Simulation summary

1. hydroxylated α-cristobalite SiO$_2$(101) with 4.9 single silanols per nm², etch step (*O)SiF3 + HF(g) + H2O(g) → *OH + H2O(g) + SiF4(g) (HF breaking the last Si-O back bond, with H2O as the proton's relay; once the site has reacted with 2 HF), 1.63 nm² supercell: RPBE//r2SCAN+rVV10 (remark: not checked against measurements) joint adsorption energy of both molecules prior to reaction, with negative values for bound states -0.72 eV, E$_{rxn}$, isolated reactants to isolated products -0.46 eV, ΔE$_{rxn}$ (separated reactants → separated products, most favourable site found) -0.52 eV, ΔE$_{rxn}$ (separated reactants → adsorbed products, before desorption) -0.62 eV, ΔE$_{des}$ for both gaseous products 0.16 eV